Simulation summary

Compound & Space group & Method & Remark & Energy of formation [eV/atom] \\
\hline
SnGe7Si4 & P3m1, No. 156 & DFT (LDA) & - & 0.07 \\
Ge2Ga2S5 & P-3m1, No. 164 & DFT (LDA) & - & -0.56 \\
BaZrPb2S7 & Imma, No. 74 & DFT (PBEsol) & - & -0.69 \\
TaReS2Se2 & P-6m2, No. 187 & DFT (LDA) & doubtful: it includes the strain energy of another functional's geometry & -0.71 \\
Rb4HCl3 & I4/mmm, No. 139 & MS2 & doubtful: it includes the strain energy of another functional's geometry & -1.60 \\
ordered Sn0.25Si0.25Ge0.5 & P3m1, No. 156 & PET-MAD-S 1.6 (machine-learned potential) & - & 0.10 \\
Hf4Al2CN & P-3m1 & PET-OMat-S (machine-learned potential) & - & -0.92 \\
CuBS2 & R3m, No. 160 & DFT (PBE) & - & -0.12 \\
TiSiTaC3 & C222 & PW91 & doubtful: it includes the strain energy of another functional's geometry & -0.01 \\
Pb3HfSnO7 & I4mm, No. 107 & rSCAN & doubtful: it includes the strain energy of another functional's geometry & -2.07 \\
Pb2LaNbO6 & C2/m, No. 12 & DFT (PBE) & - & -2.27 \\
LuAl2N3 & Immm & MACE-MPA-0 (machine-learned potential) & - & -1.32 \\
NiPdSi2 & Pmc2_1, No. 26 & DFT (LDA) & - & -0.61 \\
Sc3FeBC3 & Cm & SevenNet-0 (machine-learned potential) & - & -0.56 \\
Au2Ge & Fd-3m, No. 227 & DFT (PBEsol) & - & 0.22 \\
ordered AlAs0.75Sb0.25 & Cm, No. 8 & DFT (PBEsol) & doubtful: it includes the strain energy of another functional's geometry & -0.32 \\